First-principles data

Q: What does PBEsol+DMFT give for BaAg2VSe3S in P1?
A: The largest screened d-shell local moment in the paramagnetic phase is 1.260 μ_B, the max. instantaneous d moment is 2.031 μ_B and the quasiparticle mass enhancement factor m*/mb is 2.338.

Q: What does TASK give for BaSrMgPd in R3m (remark: doubtful)?
A: The Fermi-surface average of vF is 3.887 10⁵ m/s.

Q: What does HSE06+D3 give for a neutral Hg vacancy (site 1 of 2) in Hg3ZrSe2Cl6 in P21/c (24-atom cell)?
A: The calculated widest gap in the density of states around EF is 1.766 eV, the calculated E_gap (HOMO-LUMO) is 1.754 eV, the M_tot per cell is 2 μ_B and the maximum spin magnetic moment on a single atom is 0.575 μ_B.

Q: What does HSE06 give for the (100) surface plane of Ga3N2P in Imm2 (10.2 Å thick film)?
A: The calculated bandgap is 2.45 eV.

Task: estimate the PET-OMAD-S (machine-learned potential) result for Rh substituting for Au in B11 TiAu in P4/nmm (1 in 16).
Answer: ΔE_sub -0.13 eV

Q: What does r2SCAN give for C2A in Fmmm?
A: The length of lattice vector a is 7.439 Å, the lattice constant b is 7.617 Å and the length of lattice vector c is 14.45 Å.

Task: estimate the r²SCAN+D3(BJ) result for Mo3IrPt2 in P2/m.
Answer: calculated bandgap 0.00 eV

Q: What does r²SCAN+rVV10 give for the (100) surface plane of Fe2Co5Si in Pbam (12.0 Å thick film) (remark: doubtful: it includes the strain energy of another functional's geometry)?
A: The surface energy per unit area is 2.81 J m-2.